DFT results

1. TiSiC2 (space group R3m), +2% biaxial strain in the (0001) plane, other dimensions held: PET-MAD-S 1.6+D3(BJ) (machine-learned potential) energy relative to the unstrained cell 12.71 meV/atom, mean in-plane stress, positive in tension 8.361 GPa
2. Ta4BC (space group I422), sheared by +6.75% between the [001] and [100] axes: PET-OMAD-S (machine-learned potential) energy relative to the unstrained cell 27.10 meV/atom, shear stress 9.994 GPa
3. cubic barium metastannate (space group Pm-3m), uniaxial [110] strain of +0.75%: PBE+rVV10L energy relative to the unstrained cell 0.510 meV/atom, uniaxial stress, positive in tension 1.706 GPa
4. PtPdTe4 (space group P21/c), uniaxial [001] strain of +2.4%: LDA energy relative to the unstrained cell 3.388 meV/atom, uniaxial stress, positive in tension 1.800 GPa
5. Ba2RuTaO6 (space group P4/mmm), ε_biax = +2.4% in the (001) plane: SevenNet-0 (machine-learned potential) energy relative to the unstrained cell 13.34 meV/atom, mean in-plane stress, positive in tension 6.259 GPa
6. diindium pentatelluride (In2Te5) (space group I4/m), uniaxial [001] strain of +2.25%: GGA-PBEsol energy relative to the unstrained cell 2.581 meV/atom, uniaxial stress, positive in tension 1.106 GPa
7. Mo2Pt3Pd (space group Pmm2), +2% (001) biaxial strain, out-of-plane dimension fixed: EAM (force field) energy relative to the unstrained cell 14.71 meV/atom, mean in-plane stress, positive in tension 7.013 GPa
8. ordered Ge0.375Si0.625 (space group Pmm2), ε_biax = +1.5% in the (001) plane: Tersoff (force field) energy relative to the unstrained cell 4.300 meV/atom, mean in-plane stress, positive in tension 2.162 GPa
9. ordered HgSe0.8Te0.2 (space group I-4m2), uniaxial [001] strain of +1%: LDA energy relative to the unstrained cell 0.195 meV/atom, uniaxial stress, positive in tension 0.221 GPa
10. MnFe7 (space group P2/m), ε_biax = +3% in the (001) plane: MEAM (force field) energy relative to the unstrained cell 19.50 meV/atom, mean in-plane stress, positive in tension 8.418 GPa
11. CuZn2ScSe4 (space group I-42m), ε_biax = -1% in the (001) plane: PET-OMAD-S (machine-learned potential) energy relative to the unstrained cell 0.747 meV/atom, mean in-plane stress, positive in tension -0.518 GPa
12. GeSb2SeTe3, sheet, +2.4% uniaxial strain in its plane, at right angles to a shortest lattice vector: GGA-PBEsol energy relative to the unstrained cell 3.136 meV/atom